DFT results

Ta$_3$V$_2$W (space group Cmmm, no. 65) was studied in PBEsol, where its elastic Debye temperature equals 295.1 K.
Within SevenNet-l3i5 (machine-learned potential), In$_4$BAs$_5$ (space group Imm2, no. 44) is found to have an elastic Debye temperature of 217.7 K.
RuMo$_2$Al (space group Ama2, no. 40) was studied in PBEsol, where its elastic Debye temperature equals 472.2 K.
Al$_6$As$_5$Sb (space group C222, no. 21) was studied in PET-OMAD-S+D3(BJ) (machine-learned potential), where its elastic Debye temperature equals 346.7 K.
Within PBEsol, Mg3Cd4S5Se2 (space group R3m) is found to have an elastic Debye temperature of 233.9 K.
Within PET-OMat-S (machine-learned potential), InBAl3Sb5 (space group Imm2) is found to have an elastic Debye temperature of 259.7 K.
Within r2SCAN, SnSiO4 (space group P2/c) is found to have an elastic Debye temperature of 737.5 K.
TaMoN$_2$ (space group Pmma, no. 51) was studied in PBEsol, where its elastic Debye temperature equals 615.1 K.
CsKCd2Cl4Br2 (space group I4/mmm) was studied in B3LYP, where its elastic Debye temperature equals 194.6 K.
Cd$_5$HgZn$_2$S$_8$ (space group P3m1, no. 156) was studied in PBEsol, where its elastic Debye temperature equals 226.9 K.
Ga$_3$AlSb$_2$As$_2$ (space group Pmm2, no. 25) was studied in PBEsol, where its elastic Debye temperature equals 287.6 K.
Within PBEsol, Mg$_5$S$_2$Se$_2$Te (space group R3m, no. 160) is found to have an elastic Debye temperature of 250.6 K.